Simulation summary

r2SCAN predicts that B in place of Si at the interface of TiC(111) on 4H-SiC(0001) (0.76×10¹⁴ per cm²) (remark: the reference site may not be converged; an idealized interface; this method failed its lab check on Si and Ge) has an E_seg (bulk 4H-SiC → interface) of -1.03 eV. r²SCAN+rVV10 predicts that 1L MoSe2 contacted by Tl(0001) has an unrelaxed work of separation W_sep of 0.476 J/m^2, an interlayer distance of 3.167 angstrom, a WF of the contact of 3.520 eV and a change in E_vac after adding the 2D layer of 0.642 eV. r²SCAN with hybrid band edges gives amorphous Zr0.6Ba0.4O1.16N0.29 on GaN (remark: a learned potential made the glass; this method failed a lab check: barrier for electrons) a CBO (barrier for electrons) of 1.293 eV. HSE06 + SOC gives the Si0.375Ge0.625/Ge interface, coherently strained to (110)-oriented Si0.25Ge0.75 a conduction band discontinuity ΔEc (positive if higher in Ge) of 0.031 eV, a valence band discontinuity ΔEv (positive if higher in Si0.375Ge0.625) of -0.347 eV, a theoretical Eg(Si0.375Ge0.625) of 0.962 eV and a theoretical Eg(Ge) of 0.646 eV.